Simulation summary

ordered Ga$_{0.2}$In$_{0.8}$As$_{0.4}$Sb$_{0.6}$ (Cm) / r2SCAN / unit cell dimension a 7.682 angstrom / b-axis lattice constant 4.475 angstrom / lattice parameter c 18.38 angstrom / calculated density 5.540 g/cm3 / mean nearest-neighbour distance 2.674 angstrom / mean As–neighbor distance (4 nearest neighbors) 2.683 angstrom